DFT results

RPBE on rescaled r2SCAN geometries gives a free-standing 0.84 nm thick (10-10) film of MoP (P-6m2) (6 atomic layers, unlike faces with the top one P-terminated, with 9.7 H atoms/nm² adsorbed in an ordered layer on the top face, 300 K, current along [0001]) (remark: not checked against measurements) a G_ball/W (ΔE_F = -0.2 eV) of 6.57 G₀/nm, a G_ball/W (ΔE_F = -0.1 eV) of 7.99 G₀/nm, a G_ball/W (ΔE_F = +0.1 eV) of 7.11 G₀/nm and a G_ball/W (ΔE_F = +0.2 eV) of 5.83 G₀/nm.

PBEsol on rescaled r2SCAN geometries predicts that an unsupported 1.12-nm-thick nanosheet with (110) faces, made of Mo (Im3̄m) (thickness 5 ML, temperature 300 K, current direction [001]) (remark: not checked against measurements) has a G_ball/W (ΔE_F = -0.2 eV) of 20.1 G₀/nm, a G_ball/W (ΔE_F = -0.1 eV) of 19.9 G₀/nm, a G_ball/W (ΔE_F = +0.1 eV) of 23.1 G₀/nm and a G_ball/W (ΔE_F = +0.2 eV) of 25.7 G₀/nm.

DFT-r2SCAN predicts that an unsupported 1.07-nm-thick nanosheet with (111) faces, made of NiAl (Pm3̄m) (conduction along [101̄] at 300 K, ordered array of 7.1 fluorine adatoms per nm² on the upper face of 13 atomic layers ending in aluminum on both sides) (remark: not checked against measurements) has a conductance per unit width in the ballistic limit of 9.02 G₀/nm, a ballistic conductance per unit cross-sectional area of 0.651 ×10¹⁵ S/m², a Sharvin conductance per unit area relative to the bulk value of 0.633, a bulk-normalized conductivity (CRTA, same τ as bulk) of 0.510 and a G_bal/G_bal,clean along the same crystal direction of 0.957.

PBEsol on rescaled r2SCAN geometries gives an unsupported 1.84-nm-thick nanosheet with (100) faces, made of Al₃Sc (Pm3̄m) (9 atomic layers, Al-terminated on both sides, T = 300 K, transport along [011]) (remark: not checked against measurements) a conductance per unit width in the ballistic limit of 11.8 G₀/nm, a ballistic conductance per unit cross-sectional area of 0.497 ×10¹⁵ S/m², a Sharvin conductance per unit area relative to the bulk value of 0.863 and a bulk-normalized conductivity (CRTA, same τ as bulk) of 0.865.

DFT-r2SCAN gives an unsupported 0.62-nm-thick nanosheet with (111) faces, made of Cu (Fm3̄m) (thickness 3 ML, temperature 300 K, current direction [101̄]) (remark: not checked against measurements) a G_ball/W (ΔE_F = -0.2 eV) of 9.75 G₀/nm, a G_ball/W (ΔE_F = -0.1 eV) of 10.1 G₀/nm, a G_ball/W (ΔE_F = +0.1 eV) of 10.5 G₀/nm and a G_ball/W (ΔE_F = +0.2 eV) of 10.5 G₀/nm.

DFT-r2SCAN predicts that an unsupported 0.63-nm-thick nanosheet with (110) faces, made of RuAl (Pm3̄m) (3 layers of atoms, upper face decorated with ordered fluorine adatoms (7.9 nm⁻²), J ∥ [11̄0], T = 300 K) (remark: not checked against measurements) has a conductance per unit width in the ballistic limit of 5.04 G₀/nm, a ballistic conductance per unit cross-sectional area of 0.617 ×10¹⁵ S/m², a Sharvin conductance per unit area relative to the bulk value of 0.453, a bulk-normalized conductivity (CRTA, same τ as bulk) of 0.278 and a G_bal/G_bal,clean along the same crystal direction of 0.718.

DFT-r2SCAN predicts that an unsupported 1.12-nm-thick nanosheet with (112) faces, made of TaAs (I4₁md) (asymmetric slab of 10 atomic layers, Ta-terminated top surface, T = 300 K, transport along [111̄]) (remark: not checked against measurements; magnetic here, unlike the bulk, perhaps spuriously; functionals differ widely on its moments; very sensitive to the Fermi level) has a conductance per unit width in the ballistic limit of 0.990 G₀/nm, a ballistic conductance per unit cross-sectional area of 0.0682 ×10¹⁵ S/m², a Sharvin conductance per unit area relative to the bulk value of 2.78, a bulk-normalized conductivity (CRTA, same τ as bulk) of 1.15 and a percentage of ballistic conductance carried by majority-spin electrons of 41 %.

RPBE on rescaled r2SCAN geometries gives a free-standing 0.64 nm thick (0001) film of Ru (P63/mmc) (3 atomic layers, with 7.9 N atoms/nm² adsorbed in an ordered layer on the top face, 300 K, current along [1-100]) (remark: not checked against measurements) a conductance per unit width in the ballistic limit of 12.3 G₀/nm, a ballistic conductance per unit cross-sectional area of 1.47 ×10¹⁵ S/m², a Sharvin conductance per unit area relative to the bulk value of 1.07, a bulk-normalized conductivity (CRTA, same τ as bulk) of 0.610 and a G_bal/G_bal,clean along the same crystal direction of 0.940.

RPBE on rescaled r2SCAN geometries gives an unsupported 0.19-nm-thick nanosheet with (100) faces, made of Rh (Fm3̄m) (1-atomic-layer slab, [011] transport direction, 300 K) (remark: not checked against measurements) a G_ball/W (ΔE_F = -0.2 eV) of 6.93 G₀/nm, a G_ball/W (ΔE_F = -0.1 eV) of 6.71 G₀/nm, a G_ball/W (ΔE_F = +0.1 eV) of 6.15 G₀/nm and a G_ball/W (ΔE_F = +0.2 eV) of 5.90 G₀/nm.

RPBE on rescaled r2SCAN geometries predicts that an unsupported 1.24-nm-thick nanosheet with (100) faces, made of CoSi₂ (Fm3̄m) (conduction along [001] at 300 K, ordered array of 7.1 nitrogen adatoms per nm² on the upper face of 9 atomic layers ending in silicon on both sides) (remark: not checked against measurements) has a G_ball/W (ΔE_F = -0.2 eV) of 10.6 G₀/nm, a G_ball/W (ΔE_F = -0.1 eV) of 9.85 G₀/nm, a G_ball/W (ΔE_F = +0.1 eV) of 9.11 G₀/nm and a G_ball/W (ΔE_F = +0.2 eV) of 8.58 G₀/nm.

PBEsol on rescaled r2SCAN geometries gives a free-standing 0.68 nm thick (110) film of MoSi2 (I4/mmm) (3 atomic layers, with 5.6 F atoms/nm² adsorbed in an ordered layer on the top face, 300 K, current along [1-10]) (remark: not checked against measurements) a G_ball/W (ΔE_F = -0.2 eV) of 6.36 G₀/nm, a G_ball/W (ΔE_F = -0.1 eV) of 5.82 G₀/nm, a G_ball/W (ΔE_F = +0.1 eV) of 3.90 G₀/nm and a G_ball/W (ΔE_F = +0.2 eV) of 4.26 G₀/nm.

PBEsol on rescaled r2SCAN geometries predicts that an unsupported 2.41-nm-thick nanosheet with (100) faces, made of CoSi (P2₁3) (at 300 K, transport along the less conducting in-plane <100> axis, 44 atomic layers thick, two Co/Si surfaces each cut 0.87 Å above the adjacent Co/Si layer) (remark: not checked against measurements; functionals differ widely on its moments) has a conductance per unit width in the ballistic limit of 5.50 G₀/nm, a ballistic conductance per unit cross-sectional area of 0.177 ×10¹⁵ S/m², a Sharvin conductance per unit area relative to the bulk value of 2.34 and a bulk-normalized conductivity (CRTA, same τ as bulk) of 1.93.